Calculated properties

Formula & Symmetry & System & Method & Remark & Calculated min. direct gap [eV] \\
\hline
PtZrS$_{4}$ & P2/m, no. 10 & -3% isotropic strain within the (100) plane & GW (G0W0 from PBE) & doubtful: the step to a band edge, which was taken from another method's bands, may not hold here & 1.329 \\
ordered WS$_{1.5}$Se$_{0.5}$ & - & atomically thin sheet, uniaxial strain ε$_{xx}$ = +1%, x ∥ shortest lattice vector & r²SCAN & - & 1.935 \\